According to r2SCAN, Ca3AgSn12 (P4/mmm) has an atomic volume of 26 Å3/atom.

According to r2SCAN, orthorhombic PdZn₂ (Cmm2) has an atomic volume of 14 Å3/atom.

According to r²SCAN+U, monoclinic CaFe₃F₉ (P2₁/m) has an atomic volume of 13 Å3/atom.

At the r2SCAN level, hexagonal CaMg₂In₃ (P6₃/mmc) shows an atomic volume of 25 Å3/atom.

According to r²SCAN+rVV10, orthorhombic Fr₃PaS₄ (Cmmm) has an atomic volume of 37 Å3/atom.

At the r2SCAN level, orthorhombic BaAu₅In₂ (Pnma) shows an atomic volume of 23 Å3/atom.

At the r2SCAN level, Ca2Cu3Ge2 (C2/m) shows an atomic volume of 18 Å3/atom.

At the r2SCAN level, Mg5CuAg2 (Pbam) shows an atomic volume of 18 Å3/atom.

At the r2SCAN level, CsBrF4 (C2/c) shows an atomic volume of 21 Å3/atom.

At the r²SCAN+rVV10 level, monoclinic KAmAsS₄ (P2₁/m) shows an atomic volume of 26 Å3/atom.

According to r2SCAN, Li2ZrP2 (P-3m1) has an atomic volume of 17 Å3/atom.

According to r2SCAN, tetragonal BaSr₆Mg₂ (P4/mmm) has an atomic volume of 51 Å3/atom.